With r2SCAN, we obtain for an H atom (neighbours Zn at 1.68 Å (which has 4 O), Zn at 1.79 Å (4 O), In at 2.16 Å (5 O); nearest O at 2.40 and 2.45 Å) at interstitial H (charge -1; as H on metal; nearest metals Zn at 1.7 Å, Zn at 1.8 Å, In at 2.2 Å, Zn at 2.5 Å and In at 3.2 Å) in amorphous InGaZnO4 (remark: such values missed their lab check, which had only other elements; a learned potential made the glass; usually not the lowest form at this charge) a quadrupole coupling C_Q of ²H of 0.029 MHz and a field-gradient asymmetry η of 0.89. With RPBE on r²SCAN geometries, we obtain for an Ag interstitial defect in TaSi$_2$ [P6$_2$22] (remark: not checked against measurements) a solution energy (against bulk Ag) of 5.43 eV. With r2SCAN, we obtain for CaCu$_2$Si$_2$ [I4/mmm] (remark: not checked against measurements) an electron-phonon coupling constant λ of 0.270, a transport electron-phonon coupling constant λ_tr (along a) of 0.277, a transport electron-phonon coupling constant λ_tr (along c) of 0.282 and a logarithmic average phonon energy ω_log of 22.6 meV. Calculations on Mn at the Si position in 4H-SiC (4H polytype, charge 0, spin 3/2, on the hexagonal site of Si, about C3v symmetry, nucleus: C with 3 Si at 1.87 to 1.89 Å and 1 Mn at 1.97 Å, 1.97 Å from the atom with the most spin, mean of 3 alike) with PBEsol on HSE06 geometries (remark: may be spin-contaminated) yield an isotropic ¹³C hyperfine coupling a of -11.5 MHz, an axial ¹³C hyperfine coupling b (A∥ = a + 2b) of -1.70 MHz and a net spin on the atom (in its Voronoi cell) of -0.038 electrons. With PBE0-D3(BJ)/SMD//B3LYP-D4, we obtain for the H$_3$PO$_4$-promoted hydrolytic cleavage of the Si(NH$_2$)$_2$-NH bond (Si–N) in cyclic Si(NH$_2$)$_2$NH(SiH$_2$NH)$_2$ (a cluster model for silicon nitride) in water (3 further explicit waters, etchant at 1 mol/L, associative path) (remark: this method missed its lab check) a Gibbs energy of the fourth transition state relative to the separated reactants (H transfer, 25 °C) of -26.9 kJ/mol, a Gibbs energy of the fourth intermediate relative to the separated reactants (adduct, 25 °C) of -37.3 kJ/mol, a Gibbs energy of the fifth transition state relative to the separated reactants (Si-N breaks, 25 °C) of -22.7 kJ/mol and a Gibbs energy of the product complex relative to the separated reactants (25 °C) of -86.5 kJ/mol. Calculations on Ni at the Al position in RuAl [Pm-3m] with LAK + defect scattering theory (remark: not checked against measurements) yield a residual resistivity in the dilute limit of 6.96 μΩ cm per at.%. Calculations on the reaction CO(g) → 1/2 C(s) + 1/2 CO2(g) with RPBE//rev-vdW-DF2 (remark: not checked against measurements) yield an electronic reaction energy of -1.07 eV, a reaction free energy with each gas at 1 bar (200 °C) of -0.57 eV, a reaction free energy with each gas at 1 bar (300 °C) of -0.47 eV and a reaction free energy with each gas at 1 bar (400 °C) of -0.38 eV. Calculations on the bond scission of adsorbed CH$_2$CHCH that gives CH$_2$CHC* and H* on ruthenium (0001) with harmonic transition-state theory on optB88-vdW//rev-vdW-DF2 (remark: the same calculation in rev-vdW-DF2 missed its lab check on barriers) yield a log10 of the forward rate constant in s⁻¹ (200 °C) of 11.1, a log10 of the forward rate constant in s⁻¹ (300 °C) of 11.5, a log10 of the forward rate constant in s⁻¹ (400 °C) of 11.8 and a log10 of the backward rate constant in s⁻¹ (300 °C, per site at unit coverages) of 8.0. With PBE0-D3(BJ), we obtain for the gas-phase reaction GaH2(NiPr2) → GaH2(NHiPr) + propene (remark: not checked against measurements) an activation enthalpy at 298 K (one step) of 280.4 kJ/mol and an activation entropy at 298 K and 1 bar (one step) of 8 J/(mol K). Calculations on the aqueous cleavage of the Si-O bond of Si(CH(CH3)2)(OH)2-OSiH3 (a cluster model of a low-k film or a silane's monolayer) by HF (3 further explicit waters, etchant at 1 mol/L, associative path) with r²SCAN-D4/SMD//B3LYP-D4 (remark: this method missed its lab check) yield a Gibbs energy barrier at 25 °C (largest rise from the reactants or any minimum reached first) of 60.7 kJ/mol and a log10 of the Eyring rate per bond in s⁻¹ (25 °C, 1 mol/L of etchant) of 2.2. With PBEsol ΔSCF on r²SCAN+rVV10 geometries, we obtain for a surface Ga atom (bonded to 3 N, and to Cl of the adsorbate; 0.1 Å below the adsorbate-free surface's top heavy atom; one of 3 alike) beside the adsorbed product of the step HfCl4 → HfCl3* + Cl* on bare, unpassivated (10-10) GaN (coverage 1.01 per nm²) (remark: its lab check passed, but had no case like this; its calibration, in a metal, may not carry over; the product may have lower forms) a core-level Ga 2p3/2 binding energy (from the vacuum level of the adsorbate-free surface, calibrated to one measured line) of 1121.85 eV. Calculations on amorphous indium zinc oxide (2:1 In:Zn) with one O replaced by N (at an O site originally bonded to In at 2.07 Å, In at 2.15 Å, In at 2.23 Å, In at 2.52 Å) with DD-PBE0 (remark: a learned potential made the glass; not checked against measurements, and a related check on crystals missed; one site in one model) yield a reaction energy of filling the O vacancy (negative if favourable) (from ½N2, charge 0 when empty and -1 when filled, Fermi level at the conduction band minimum) of 1.23 eV and a reaction energy of filling the O vacancy (negative if favourable) (from ½N2, charge +2 when empty and -1 when filled, Fermi level at the conduction band minimum) of 0.38 eV. Calculations on an O atom (neighbours Zn at 1.88 Å (which has 3 O), In at 2.10 Å (5 O), In at 2.17 Å (6 O); 2.61 Å from the defect) at interstitial H (charge -1; as H on metal; nearest metals In at 1.8 Å, In at 2.0 Å, Ga at 3.2 Å, In at 3.3 Å and Zn at 3.5 Å) in a-InGaZnO (In:Ga:Zn = 10:1:1) with LAK on r²SCAN geometries (remark: such values missed their lab check; a learned potential made the glass; usually not the lowest form at this charge) yield a quadrupole coupling C_Q of ¹⁷O of 5.01 MHz and a field-gradient asymmetry η of 0.32. With PBEsol on HSE06 geometries, we obtain for B on Si's site next to C on Si's site in beta-Si3N4 [P63/m] (charge 0, spin 1/2, about C1 symmetry, nucleus: N with 2 Si at 1.72 Å, with the most spin) an isotropic ¹⁴N hyperfine coupling a of 16.8 MHz, an axial ¹⁴N hyperfine coupling b (A∥ = a + 2b) of 30.9 MHz, a quadrupole coupling eQVzz/h of ¹⁴N of 4.15 MHz and a net spin on the atom (in its Voronoi cell) of 0.651 electrons. Calculations on a surface Ti atom (bonded to 5 O, and to F of the adsorbate; 0.7 Å below the adsorbate-free surface's top heavy atom; one of 2 alike) beside reacted MoF6 (split into F5Mo (on O and Ti) and F (on Ti)) on clean (101) face of TiO$_2$ in the anatase structure (coverage 0.86 per nm²) with r²SCAN ΔSCF on r²SCAN+rVV10 geometries (remark: its lab check passed, but had no case like this; other products may be lower; less sure for a transition metal in a compound) yield a core-level Ti 2p3/2 binding-energy shift (relative to the substrate's own line) of -0.03 eV, an initial-state part of the Ti 2p3/2 shift (relative to the substrate's own line) of -0.25 eV and a final-state (screening) part of the Ti 2p3/2 shift (relative to the substrate's own line) of 0.22 eV. Calculations on gaseous SbHBr (name: bromohydridoantimony) with r²SCAN-D4//ωB97X-D3(BJ) (remark: not checked against measurements) yield a vertical ionization energy of 8.44 eV, an adiabatic ionization energy of 8.41 eV, a vertical electron affinity of 1.45 eV, an adiabatic electron affinity of 1.60 eV and an anion vertical detachment energy of 1.63 eV. With transition-state theory on ωB97M-V//r²SCAN+rVV10, we obtain for the reaction O-H* + Ta(NtBu)(NMe2)3 → O-Ta(NHtBu)(NMe2)3* (Ta(NtBu)(NMe2)3 = (tert-butylimido)tris(dimethylamido)tantalum) on methyl-terminated amorphous SiO$_2$ with residual OH (2.8 Si-CH$_3$ and 1.4 OH per nm²), a model of SiOCH (1.45 nm² cell, gas at 10 Pa) (remark: r2SCAN+rVV10 missed its lab check on sticking probabilities; one patch of a glass that a learned potential made; the slab may have a lower form; with estimated vibrations) a log10 of the rate constant of the reaction from the adsorbed state in s⁻¹ (250 °C) of 8.5. With r²SCAN+rVV10, we obtain for iPrOH adsorbed on bare Cu2O(111) (coverage 0.81 per nm², intact) an adsorption energy (negative if bound) of -1.41 eV. With LC-ωPBE-D3(BJ)/SMD//B3LYP-D4 with no outer waters, we obtain for the aqueous conversion of [Al(C7H4O3)(H2O)4]⁺ (octahedral, singlet, ligand bound by 1 carboxyl O and 1 phenolic O) to [Al(C7H5O3)(OH)(H2O)3]⁺ (octahedral, singlet, ligand bound by 1 carboxyl O and 1 phenolic O, protonated at carboxyl O) (balanced by liquid water; ligand, in any protonation state: salicylate) (remark: not checked against measurements) a standard Gibbs energy change at 25 °C of 21.3 kJ/mol. With HSE06, we obtain for interstitial Cu in bixbyite In2O3 [Ia-3] (charge +1) a distance from Cu to In (the 2nd to 4th nearest In) of 2.59 Å and a stretching force constant between Cu and In (the 2nd to 4th nearest In) of 4.4 eV/Å². With r²SCAN+rVV10//rev-vdW-DF2, we obtain for the (1 1 1) surface plane of HfSi [Pnma] (outer planes as cut: Si/Si/Hf/Si at depths of 0.0/0.4/1.0/1.2 Å, axes: 6.9 × 3.8 × 5.2 Å) (remark: not checked against measurements) a work function of 4.70 eV. Calculations on O at an interstitial site in amorphous Ga-Zn oxide (Ga:Zn = 2:1 at. ratio) (at a site where it rests at charge 0 as a peroxide ion, with O bonded to Ga at 1.94 Å, Ga at 1.96 Å, and O bonded to Ga at 1.89 Å, Zn at 2.33 Å) with r2SCAN (remark: a learned potential made the glass; not checked against measurements, and a related check on crystals missed; a single hole may be bound too weakly; one site in one model; the holes would rather be in the valence band) yield a transition level below conduction band (0/-1) of 1.77 eV and a transition level above valence band (0/-1) of -0.12 eV. Calculations on the bond scission of adsorbed COOH that gives COH* and O* on cobalt (0001) with harmonic transition-state theory on RPBE//rev-vdW-DF2 yield a log10 of the forward rate constant in s⁻¹ (200 °C) of 2.1, a log10 of the forward rate constant in s⁻¹ (300 °C) of 4.0, a log10 of the forward rate constant in s⁻¹ (400 °C) of 5.3 and a log10 of the backward rate constant in s⁻¹ (300 °C, per site at unit coverages) of 1.0. Calculations on the gas-phase protolysis WH2Cp2 + HCOOH → WH2(HCOO)Cp + CpH with PBE0-D3(BJ)//ωB97X-D3(BJ) (remark: the same calculation in ωB97M-V missed its lab check on transition metals' reaction enthalpies) yield a reaction enthalpy at 298 K of 152.8 kJ/mol.